DFT results

compound	symmetry	system	method	remark	result
GaVGe2	P3m1	(11-20) surface, 6.2 Å film	DFT-PBEsol	doubtful: the cell's symmetry or starting geometry may have kept it from a lower structure	DOS near E_F (about ±0.2 eV) 0.689 states/eV per atom
rhombohedral TaNbCN	#160	-	optB88-vdW	-	DOS near E_F (about ±0.2 eV) 0.290 states/eV per atom; mean Fermi speed 7.790 10⁵ m/s
tetragonal iron(II) sulfide	#129	two-dimensional structure, 3-layer slab	MS2	doubtful	DOS near E_F (about ±0.2 eV) 0.493 states/eV per atom
ZrTiSi2	Pmn21	-	DFT-PBE	-	DOS near E_F (about ±0.2 eV) 0.299 states/eV per atom